Simulation summary

At the r2SCAN+rVV10 level, Tl₆Cs₁₁Cl₂₉ (C2/m, no. 12) shows an average QTAIM charge of Cs of 0.88 e, an average QTAIM charge of Tl of 1.37 e and an average QTAIM charge of Cl of -0.62 e.

At the r2SCAN meta-GGA level, NiZr6N3 (P21/m) shows an average QTAIM charge of Ni of -1.84 e, an average QTAIM charge of Zr of 1.27 e and an average QTAIM charge of N of -1.94 e.

According to r2SCAN meta-GGA, Rh₄Cr₃Ge (I4/mmm, no. 139) has an average QTAIM charge of Cr of 0.89 e, an average QTAIM charge of Rh of -0.72 e and an average QTAIM charge of Ge of 0.18 e.

At the r2SCAN meta-GGA level, PdNi₂MnN (P4/mmm, no. 123) shows an average QTAIM charge of Mn of 1.11 e, an average QTAIM charge of Ni of 0.44 e, an average QTAIM charge of Pd of -0.61 e and an average QTAIM charge of N of -1.37 e.

At the r2SCAN meta-GGA level, Zn3B7O13F (R3c) shows an average QTAIM charge of Zn of 1.44 e, an average QTAIM charge of B of 2.44 e, an average QTAIM charge of O of -1.58 e and an average QTAIM charge of F of -0.79 e.

At the r2SCAN meta-GGA level, Pd₆Fe₂Sb (Fmmm, no. 69) shows an average QTAIM charge of Fe of 0.81 e, an average QTAIM charge of Pd of -0.37 e and an average QTAIM charge of Sb of 0.58 e.

According to r2SCAN+rVV10, CrSb₂S₆ (C2/m, no. 12) has an average QTAIM charge of Cr of 1.41 e, an average QTAIM charge of Sb of 1.57 e and an average QTAIM charge of S of -0.76 e.

At the r2SCAN+rVV10 level, TlNa₃K₂Cl₆ (C2/m, no. 12) shows an average QTAIM charge of K of 0.84 e, an average QTAIM charge of Na of 0.88 e, an average QTAIM charge of Tl of 0.70 e and an average QTAIM charge of Cl of -0.84 e.

At the r2SCAN meta-GGA level, Ti5CrRu4 (P4/mmm) shows an average QTAIM charge of Ti of 1.35 e, an average QTAIM charge of Cr of -0.78 e and an average QTAIM charge of Ru of -1.49 e.

According to r2SCAN meta-GGA, ZrMnAl2 (Cmcm) has an average QTAIM charge of Zr of 1.32 e, an average QTAIM charge of Mn of -1.45 e and an average QTAIM charge of Al of 0.07 e.

According to r2SCAN meta-GGA, Sc3ZnO (Cmcm) has an average QTAIM charge of Sc of 1.25 e, an average QTAIM charge of Zn of -2.17 e and an average QTAIM charge of O of -1.57 e.

At the r2SCAN meta-GGA level, Ni₆Sc₂C (Fm3̄m, no. 225) shows an average QTAIM charge of Sc of 1.56 e, an average QTAIM charge of Ni of -0.34 e and an average QTAIM charge of C of -1.06 e.

According to r2SCAN meta-GGA, Ru₂Y₂Ge₂C (C2/m, no. 12) has an average QTAIM charge of Y of 1.73 e, an average QTAIM charge of Ru of -0.49 e, an average QTAIM charge of Ge of -0.64 e and an average QTAIM charge of C of -1.22 e.

At the r2SCAN meta-GGA level, NaMoO₆I (P2₁, no. 4) shows an average QTAIM charge of Na of 0.90 e, an average QTAIM charge of Mo of 2.83 e, an average QTAIM charge of I of 2.67 e and an average QTAIM charge of O of -1.07 e.

At the r2SCAN meta-GGA level, AuCu₅Pd₁₂ (C2/m, no. 12) shows an average QTAIM charge of Pd of -0.10 e, an average QTAIM charge of Cu of 0.28 e and an average QTAIM charge of Au of -0.21 e.

At the r2SCAN meta-GGA level, HfIrPtCu (Pmmm) shows an average QTAIM charge of Hf of 1.88 e, an average QTAIM charge of Ir of -0.97 e, an average QTAIM charge of Pt of -1.01 e and an average QTAIM charge of Cu of 0.10 e.

At the r2SCAN meta-GGA level, Ba8IrPdPt2 (Cmmm) shows an average QTAIM charge of Ba of 0.93 e, an average QTAIM charge of Ir of -2.08 e, an average QTAIM charge of Pd of -1.68 e and an average QTAIM charge of Pt of -1.83 e.

According to r2SCAN meta-GGA, AuPd₁₄Y (P4/mmm, no. 123) has an average QTAIM charge of Y of 1.72 e, an average QTAIM charge of Pd of -0.11 e and an average QTAIM charge of Au of -0.18 e.

At the r2SCAN meta-GGA level, AuTaZr₂ (Pmmm, no. 47) shows an average QTAIM charge of Zr of 1.15 e, an average QTAIM charge of Ta of -0.81 e and an average QTAIM charge of Au of -1.49 e.

According to r2SCAN meta-GGA, Ta6Cu8Be15 (Fm-3m) has an average QTAIM charge of Ta of 0.58 e, an average QTAIM charge of Cu of -1.91 e and an average QTAIM charge of Be of 0.79 e.

According to r2SCAN meta-GGA, CuBaAsF (P4/nmm, no. 129) has an average QTAIM charge of Ba of 1.54 e, an average QTAIM charge of Cu of 0.18 e, an average QTAIM charge of As of -0.86 e and an average QTAIM charge of F of -0.86 e.

According to r2SCAN meta-GGA, La2CuGa (Pmmn) has an average QTAIM charge of La of 1.12 e, an average QTAIM charge of Cu of -0.97 e and an average QTAIM charge of Ga of -1.27 e.

According to r2SCAN+rVV10, Bi₃Ba₇N₂ (Cmmm, no. 65) has an average QTAIM charge of Ba of 1.24 e, an average QTAIM charge of Bi of -1.77 e and an average QTAIM charge of N of -1.69 e.

At the r2SCAN meta-GGA level, MgHfN2 (Pnma) shows an average QTAIM charge of Mg of 1.71 e, an average QTAIM charge of Hf of 2.35 e and an average QTAIM charge of N of -2.03 e.

According to r2SCAN meta-GGA, Ni₆LaSi₄ (P6̄m2, no. 187) has an average QTAIM charge of La of 1.46 e, an average QTAIM charge of Ni of -0.31 e and an average QTAIM charge of Si of 0.10 e.

According to r2SCAN+rVV10, Ba2CaInTe5 (Cmc21) has an average QTAIM charge of Ba of 1.41 e, an average QTAIM charge of Ca of 1.45 e, an average QTAIM charge of In of 0.77 e and an average QTAIM charge of Te of -1.01 e.

At the r2SCAN meta-GGA level, TaLaGe₃ (P6₃/mmc, no. 194) shows an average QTAIM charge of La of 1.55 e, an average QTAIM charge of Ta of 0.88 e and an average QTAIM charge of Ge of -0.81 e.

At the r2SCAN meta-GGA level, Ga₂Zn₄Ag₃ (P3m1, no. 156) shows an average QTAIM charge of Ag of -0.18 e, an average QTAIM charge of Zn of 0.12 e and an average QTAIM charge of Ga of 0.03 e.

At the r2SCAN+U level, LiMnO2 (Pmmn) shows an average QTAIM charge of Li of 0.91 e, an average QTAIM charge of Mn of 1.77 e and an average QTAIM charge of O of -1.34 e.

According to r2SCAN meta-GGA, SnCuRhHf (F4̄3m, no. 216) has an average QTAIM charge of Hf of 1.60 e, an average QTAIM charge of Rh of -1.35 e, an average QTAIM charge of Cu of -0.29 e and an average QTAIM charge of Sn of 0.05 e.

At the r2SCAN meta-GGA level, ScHfZn3 (Cmcm) shows an average QTAIM charge of Sc of 1.53 e, an average QTAIM charge of Hf of 0.98 e and an average QTAIM charge of Zn of -0.84 e.

According to r2SCAN+rVV10, Pa₂TlK₃Te₆ (C2/m, no. 12) has an average QTAIM charge of K of 0.80 e, an average QTAIM charge of Tl of 0.43 e, an average QTAIM charge of Pa of 1.91 e and an average QTAIM charge of Te of -1.11 e.